Compound & Space group & System & Functional & Remark & Result \\
\hline
Pd$_6$SnSb$_2$ & P$\bar{6}$2m, No. 189 & (10$\bar{1}$0) facet, 12.9 Å film & PET-OMat-S (machine-learned potential) & - & specific surface energy 0.9 J/m^2 \\
AgCu$_3$Al$_{12}$ & Fmmm, No. 69 & - & HISS & - & average DOS within approximately ±0.4 eV of the Fermi level 0.236 states/eV per atom \\
Nb3Se4 & P63/m & (0001) surface, 8.6 Å film & GGA-PBEsol & - & average DOS within approximately ±0.2 eV of the Fermi level 0.869 states/eV per atom \\
monoclinic Cu$_2$SiS$_3$ & - & (010) facet, 11.0 Å film & LDA & doubtful: it includes the strain energy of another functional's geometry & specific surface energy 0.7 J/m^2 \\